DFT results

Formula	Symmetry	Method	Result
MoRu3Co2	P-6m2, #187	DFT-PBEsol	a-axis lattice constant 2.667 angstrom; c 12.43 angstrom; ρ 11.22 g/cm3; mean nearest-neighbour distance 2.543 angstrom
Pt5AgSi	P4/mmm, #123	DFT-r2SCAN	a-axis lattice constant 3.924 angstrom; c 7.105 angstrom; ρ 16.87 g/cm3; mean nearest-neighbour distance 2.536 angstrom
Pt2CuAl4	R-3m	DFT-r2SCAN	a-axis lattice constant 4.222 angstrom; c 20.55 angstrom; ρ 8.821 g/cm3; mean nearest-neighbour distance 2.541 angstrom
Co3NiCu2	Amm2, #38	DFT-PBEsol	a-axis lattice constant 3.513 angstrom; lattice parameter b 3.504 angstrom; c 10.46 angstrom; ρ 9.347 g/cm3; mean nearest-neighbour distance 2.436 angstrom